First-principles data

DFT-r2SCAN predicts that titanium impurity atoms dissolved in hexagonal VN [P-6m2] (rich limits from the elemental reference phases or the onset of spontaneous vacancy formation, neglecting secondary compound phases) (remark: this method missed its lab check) has an equilibrium activation energy of diffusion by V vacancies, from its most stable site (V-rich) of 6.77 eV and an equilibrium activation energy of diffusion by V vacancies, from its most stable site (N-rich) of 4.06 eV.
RPBE on r²SCAN geometries predicts that titanium impurity atoms dissolved in trigonal V2N [P-31m] (rich limits from the elemental reference phases or the onset of spontaneous vacancy formation, neglecting secondary compound phases) (remark: the same calculation in r2SCAN missed its lab check; this route is in doubt) has an equilibrium activation energy of diffusion by V vacancies, from its most stable site (V-rich) of 4.93 eV and an equilibrium activation energy of diffusion by V vacancies, from its most stable site (N-rich) of 3.66 eV.